[r2SCAN] tetragonal HfNi2Al5 (I4/mmm, No. 139): interband ε2 (0.5 eV) = 33, interband ε2 (0.75 eV) = 34, interband ε2 (1 eV) = 35, interband ε2 (1.25 eV) = 26, interband ε2 (1.5 eV) = 26, interband ε2 (2 eV) = 20